Simulation summary

formula	space group	case	theory	result
ordered Cd0.5Zn0.5S	P-4m2	under biaxial strain of -1.6% in the (110) plane	PBEsol	εs 9.5
PbMg2Se2Te	Immm	under uniaxial strain of +2.25% in the [001] direction	GLLB-SC	average electron effective mass 0.37 m_e